{"compound": "N₃NbP", "space_group": "C2/c", "method": "r2SCAN", "net magnetic moment μ [Bohr magnetons per atom]": 0.00}
{"compound": "PPt₅Yb", "space_group": "P4/mmm", "method": "r2SCAN", "average volume per atom [Å^3/atom]": 16.1}
{"compound": "Ti3OS", "space_group": "Cmcm", "method": "PBE", "D_calc [g/cm^3]": 5.08, "decomposition energy ΔEd (compound minus competing phases) [meV/atom]": 56, "atomization energy per atom [eV atom⁻¹]": 6.03, "electronic DOS g(EF) [per eV per atom]": 0.71}
{"compound": "KMn4Sb3", "space_group": "P4/mmm", "method": "r2SCAN+rVV10", "ΔHf [eV atom⁻¹]": -0.31}